Calculated properties

compound	case	method	closest Si-Ir approach [Å]	Bader partial charge on the Si solute [e]	expansion normal to the boundary relative to the clean boundary [Å]
Si-doped Σ9 (221)[1-10] symmetric tilt grain boundary in fcc Ir	interstitial, 1.13 solute atoms per nm²	r2SCAN	2.24	1.92	0.12